With r2SCAN+rVV10, we obtain for Sr$_4$Au$_2$BiSb (space group P4/mmm, No. 123) an atomic volume of 30.5 Å³/atom.